Computed values

Calculations on ordered Mo0.25W0.75O3 (Pm, #6) (-0.8% (001) biaxial strain) with SCAN0 yield a calculated min. direct gap of 3.708 eV.